DFT results

r²SCAN+rVV10 run on ZrW2O7 (space group P21/c) finished: atomic volume = 11.5 Å3/atom
r²SCAN+U run on CaMnAl2O6 (space group R-3m) finished: computed bandgap energy = 0.00 eV
r²SCAN+rVV10 run on ZrWMoO7 (space group P1) finished: atomic volume = 11.8 Å3/atom
r²SCAN run on LaPd2O4 (space group I41/a) finished: atomic volume = 13.0 Å3/atom
r²SCAN run on Mn4Ir3Al4 (space group I4mm) finished: enthalpy of formation = -0.59 eV/atom
r²SCAN+rVV10 run on PdTa2O7 (space group C2/c) finished: computed lowest direct bandgap = 1.10 eV
r²SCAN run on GeSi2O6 (space group P3212) finished: modulus of rigidity = 37 GPa, E-modulus = 87 GPa
r²SCAN+DMFT at 600 K with a fixed double counting, paramagnetic run on L12 CoNi3, double counting: fixed, bands: r2scan, kelvin: 600 finished: DMFT-calculated electronic gap of the paramagnet = 0.0 eV, max. long-lived local moment m_z (DMFT, PM phase) = 0.97 μ_B
r²SCAN run on WMoN4 (space group P21) finished: enthalpy of formation = -0.15 eV/atom
r²SCAN run on Cu2NiIn (space group Pnma) finished: net spin moment = 0.00 μ_B/atom
r²SCAN run on La2SiO4 (space group P21/c) finished: net spin moment = 0.00 μ_B/atom
r²SCAN run on Ti3Ni2B6 (space group Cmmm) finished: theoretical density = 5.41 g/cm³, energy above the convex hull of competing phases = 241 meV/atom, crystal binding energy relative to isolated atoms = 6.19 eV/atom, DOS(E_F) = 0.25 per eV per atom
r²SCAN run on NaBaOsReO6 (space group F-43m), (100) surface finished: surface energy = 1.08 J/m2
r²SCAN+rVV10 run on AlSnN (space group P3m1) finished: atomic volume = 15.8 Å3/atom
r²SCAN run on Zr2GeO6 (space group P21/c) finished: atomic volume = 10.9 Å3/atom
r²SCAN run on LaLuMgIn (space group F-43m) finished: atomic volume = 27.8 Å3/atom